DFT results

[RPBE on rescaled r2SCAN geometries] titanium aluminide (TiAl) (No. 123), freestanding [110]-oriented nanowire, 1.14 nm in diameter,, hkl of the 4-atom cell, Al₉Ti₉ repeat unit (18 atoms), 300 K, longitudinal conduction (remark: not checked against measurements): conductance in the ballistic limit = 6.61 G₀, ballistic conductance per unit cross-sectional area = 0.487 ×10¹⁵ S/m², ballistic conductance per unit area relative to bulk = 0.578, conductivity ratio σ/σ_bulk assuming equal, constant relaxation times = 0.400, G↑/(G↑ + G↓) in the ballistic limit (↑ = majority spin) = 55 %
[PBEsol on rescaled r2SCAN geometries] iridium (Ir) (No. 225), freestanding [100]-oriented nanowire, 2.04 nm in diameter,, longitudinal transport at 300 K, 88 atoms per period (remark: not checked against measurements): conductance in the ballistic limit (Fermi energy shifted by -0.2 eV) = 35.5 G₀, conductance in the ballistic limit (Fermi energy shifted by -0.1 eV) = 35.2 G₀, conductance in the ballistic limit (Fermi energy shifted by +0.1 eV) = 32.1 G₀, conductance in the ballistic limit (Fermi energy shifted by +0.2 eV) = 37.2 G₀